DFT results

r²SCAN gives the point defect Va_Cu^{×} (next to 5 Co and 7 Cu) in Co6Cu5Ru (No. 6) (48-site supercell) a mean outward shift of the defect site's first shell of neighbours of -0.030 Å and a largest shift of a host atom of 0.048 Å.
r²SCAN gives the point defect P_Hg^{×} in BiHgPSr2 (No. 11) (30-site supercell) a largest shift of a host atom of 0.340 Å.